{"formula": "monoclinic Nb2Mn4Zn3C3", "sg": "C2/c", "xc": "r2SCAN", "theoretical VBM–CBM gap [eV]": 0.00}
{"formula": "tetragonal BaSr2CaRh", "sg": "P4/mmm", "xc": "r2SCAN", "reflectance dip wavelength [nm]": 630, "reflectance at the dip minimum [%]": 46}
{"formula": "tetragonal PrTeCl", "sg": "P4/nmm", "xc": "r2SCAN+rVV10", "EFG tensor eigenvalue V_zz for Te [×10²¹ V/m²]": -9.36, "tellurium electric field gradient (EFG) asymmetry parameter": 0.00, "EFG tensor eigenvalue V_zz for Cl [×10²¹ V/m²]": 5.04, "chlorine electric field gradient (EFG) asymmetry parameter": 0.00, "abs(C_Q) for Cl [MHz]": 9.96, "highest Cl NQR frequency [MHz]": 4.98}
{"formula": "IrOCl3", "sg": "P42/mnm", "xc": "r2SCAN+rVV10", "EFG tensor eigenvalue V_zz for O [×10²¹ V/m²]": 5.71, "oxygen electric field gradient (EFG) asymmetry parameter": 0.01, "abs(C_Q) for O [MHz]": 3.54, "highest O NQR frequency [MHz]": 1.06}
{"formula": "monoclinic Sr2Ni2ZrS5", "sg": "C2/m", "xc": "r2SCAN", "Ni 3d PDOS per atom integrated over occupied states": 8.7, "mean energy of the filled nickel 3d states measured from the Fermi level [eV]": -2.02, "Zr 4d PDOS per atom integrated over occupied states": 2.9, "S 3p PDOS per atom integrated over occupied states": 5.0, "mean energy of the filled sulfur 3p states measured from the Fermi level [eV]": -3.91}
{"formula": "tetragonal La2HfRh3As4", "sg": "P-4m2", "xc": "r2SCAN", "interband ε_2 at 0.5 eV": 44, "interband ε_2 at 0.75 eV": 26, "interband ε_2 at 1 eV": 20, "interband ε_2 at 1.25 eV": 19, "interband ε_2 at 1.5 eV": 15, "interband ε_2 at 2 eV": 16}
{"formula": "monoclinic Rb3AgNi2F9", "sg": "C2/m", "xc": "r2SCAN+U", "average Bader charge of Rb [e]": 0.91, "average Bader charge of Ag [e]": 1.21, "average Bader charge of Ni [e]": 1.51, "average Bader charge of F [e]": -0.77}
{"formula": "monoclinic LiTl3Sb2Se6", "sg": "C2/m", "xc": "r2SCAN+rVV10", "Se 4p PDOS per atom integrated over occupied states": 4.5, "mean energy of the filled selenium 4p states measured from the Fermi level [eV]": -2.53}
{"formula": "antiperovskite Ce3AlN", "sg": "Pm-3m", "xc": "r2SCAN", "net magnetic moment μ [μB per atom]": 0.54}
{"formula": "rhombohedral Y3Ir7B2", "sg": "R-3m", "xc": "r2SCAN", "L* (CIELAB colour)": 82, "CIELAB a* (+ red, − green)": -1, "CIELAB yellow-blue coordinate b*": 4, "C* value in CIELAB color space": 4}
{"formula": "tetragonal Ag2CuSnS4", "sg": "I-4", "xc": "r2SCAN", "average Bader volume of Ag [Å3]": 21.5, "average Bader volume of Cu [Å3]": 13.5, "average Bader volume of Sn [Å3]": 18.9, "average Bader volume of S [Å3]": 25.5}
{"formula": "PdCr3S6", "sg": "R-3", "xc": "r2SCAN", "bare plasma frequency ω_pl [eV]": 1.43, "Fermi-surface rms average of v_F [×10⁵ m/s]": 1.95, "ρλ [×10⁻¹⁶ Ω m²]": 54.2, "smallest intraband plasma frequency [eV]": 1.38, "max. plasma freq. [eV]": 1.54, "best-axis ρλ [×10⁻¹⁶ Ω m²]": 50.0}
{"formula": "monoclinic AgZnGaAl2", "sg": "P2_1/m", "xc": "r2SCAN", "Ag 4d PDOS per atom integrated over occupied states": 9.8, "mean energy of the filled silver 4d states measured from the Fermi level [eV]": -5.74, "Zn 3d PDOS per atom integrated over occupied states": 10, "mean energy of the filled zinc 3d states measured from the Fermi level [eV]": -7.81, "Ga 4s PDOS per atom integrated over occupied states": 1.2, "mean energy of the filled gallium 4s states measured from the Fermi level [eV]": -5.90}
{"formula": "rhombohedral AgFeO3", "sg": "R-3", "xc": "r2SCAN+U", "partial DOS of Ag 4d states at E_F per eV and Ag atom": 0.12, "partial DOS of Fe 3d states at E_F per eV and Fe atom": 0.085, "partial DOS of O 2p states at E_F per eV and O atom": 0.16}
{"formula": "orthorhombic Sr2CoPdAs4", "sg": "Amm2", "xc": "r2SCAN", "Fermi-level density of states [per eV per atom]": 0.33}
{"formula": "orthorhombic BaAu5In2", "sg": "Immm", "xc": "r2SCAN", "ΔH_f [eV atom⁻¹]": -0.44}
{"formula": "trigonal Hf3ZrSn2C2", "sg": "P3m1", "xc": "r2SCAN", "11 component of the elastic stiffness tensor in Voigt notation [GPa]": 254, "12 component of the elastic stiffness tensor in Voigt notation [GPa]": 65.5, "13 component of the elastic stiffness tensor in Voigt notation [GPa]": 102, "33 component of the elastic stiffness tensor in Voigt notation [GPa]": 260, "44 component of the elastic stiffness tensor in Voigt notation [GPa]": 101, "14 component of the elastic stiffness tensor in Voigt notation [GPa]": -0.6}
{"formula": "elpasolite Rb2NaCrF6", "xc": "r2SCAN+U shifted to the HSE06 gap", "optical absorption edge at 10 μm⁻¹ (direct transitions only) [eV]": 8.61, "direct-transition absorption coefficient α(589 nm) [per μm]": 0.00, "ideal solar cell efficiency for a 0.5 μm thick absorber with direct absorption only [%]": 0.0}
{"formula": "monoclinic NpGe2F8", "sg": "C2/m", "xc": "r2SCAN+rVV10", "Np spin moment magnitude (with SOC) [Bohr magnetons]": 2.41, "net spin magnetisation including spin-orbit coupling [μB per formula unit]": 2.88}
{"formula": "trigonal AgCrMo2O8", "sg": "P-3m1", "xc": "r2SCAN+U", "paramagnetic Curie–Weiss temperature [K]": -12}
{"formula": "SrBeHf2N4", "sg": "Cmcm", "xc": "r2SCAN shifted to the HSE06 gap", "refractive index n_a at 589 nm": 3.00, "refractive index n_b at 589 nm": 2.77, "refractive index along the c axis at 589 nm": 2.73}
{"formula": "orthorhombic YGe2", "sg": "Cmmm", "xc": "r2SCAN", "interband ε_2 at 3 eV": 12, "interband ε_2 at 5 eV": 10}
{"formula": "rhombohedral V4GeC2", "sg": "R-3m", "xc": "r2SCAN", "interband ε_2 at 3 eV": 16, "interband ε_2 at 5 eV": 12}
{"formula": "SrRhPtAl5", "sg": "Imm2", "xc": "r2SCAN", "shortest Rh–Al bond length [Å]": 2.33, "shortest Pt–Al bond length [Å]": 2.39, "shortest Sr–Pt bond length [Å]": 3.34}